Computed values

Task: estimate the PBEsol result for the Cl_Ni substitution at the CSL Σ7 (321)[-111] symmetric tilt boundary in NiAl (CsCl structure) (one solute atom per 0.92 nm²) (remark: not checked against measurements; the solute relaxes over 1 Å off that site).
Answer: segregation energy from a substitutional site in bulk NiAl (negative if bound) (most stable site) -1.19 eV